First-principles data

Calculations on the reaction O-H* + Mo(NtBu)2(NMe2)2 → O-Mo(NtBu)2(NMe2)* + HNMe2 (Mo(NtBu)2(NMe2)2 = bis(tert-butylimido)bis(dimethylamido)molybdenum) at a full inhibitor layer of acetic acid (bound by AcOH + OH* → C2H3O2* + H2O; 3.4 per nm²), less one molecule per cell, on non-crystalline SiO2 with 4.1 surface OH groups per square nanometer (at a gas pressure of 10 Pa, in a 1.45 nm² simulation cell) with transition-state theory on HSE06-D3(BJ)//r²SCAN+rVV10 (remark: not checked against measurements; an unconfirmed saddle; one patch of a glass that a learned potential made; the slab has a lower form; with estimated vibrations) yield an Arrhenius activation energy referenced to the adsorbed state at 250 °C of 0.10 eV, a log10 of the rate constant from the adsorbed state in s⁻¹ at 250 °C of 11.4, a common logarithm of the rate coefficient for the reverse process (per second) at 250 °C of 11.5 and a log10 of the reaction probability at 250 °C of -0.1.